First-principles data

Calculations on interstitial H near the interface of monoclinic ZrO2(001) on amorphous SiO2 (6.8 Å into the amorphous SiO2 from interface 2, bonded to 1 O at charge +1, bonded to 1 Si at charge -1) with HISS (remark: one site in one model; a metastable level in HSE06; the same calculation in HSE06 missed its lab check) yield a (0/-1) charge transition level above the VBM of monoclinic ZrO2 of 4.46 eV.